- Cu(NO3)2 (P-1): r2SCAN+rVV10 nearest-neighbour N–O distance 1.22 Å, nearest-neighbour Cu–O distance 1.97 Å
- SrCeTcN4 (P21/m): r²SCAN nearest-neighbour Tc–N distance 1.78 Å, nearest-neighbour Ce–N distance 2.42 Å, nearest-neighbour Sr–N distance 2.67 Å
- V2Ir3Ga (P4/mmm): r²SCAN nearest-neighbour V–Ir distance 2.63 Å, nearest-neighbour Ir–Ga distance 2.65 Å
- V6PtSi (Pm-3): r²SCAN V–V nearest-neighbor distance 2.34 Å, nearest-neighbour V–Si distance 2.64 Å, nearest-neighbour V–Pt distance 2.65 Å
- Cs2ReO2Cl4 (I4/mmm): r2SCAN+rVV10 nearest-neighbour Re–O distance 1.77 Å, nearest-neighbour Re–Cl distance 2.39 Å, nearest-neighbour Cs–O distance 3.53 Å
- C22H24CuN6O10 (P-1): r2SCAN+rVV10 nearest-neighbour Cu–O distance 1.96 Å
- K4AmF10 (C2/m): r²SCAN F–F nearest-neighbor distance 2.00 Å, nearest-neighbour Am–F distance 2.17 Å, nearest-neighbour K–F distance 2.59 Å
- Ca3Ir2As3 (Cmcm): r²SCAN nearest-neighbour Ir–As distance 2.44 Å, nearest-neighbour Ca–As distance 3.01 Å